Computed values

| crystal | method | C-H bond length in the transition state (breaking bond) [Å] | ν_imag of the transition state (magnitude, slab frozen) [1/cm] | q_Bader(ads) at the TS [e] | zero-point energy correction to the forward activation energy [eV] |
|---|---|---|---|---|---|
| dissociation of adsorbed cyclo[CH2CH2CH2CH2CH2CH2] into cyclo[CH2CH2CH2CH2CH2CH]* and H* on Ru(0001) | rev-vdW-DF2 | 1.64 | 882 | -0.12 | -0.15 |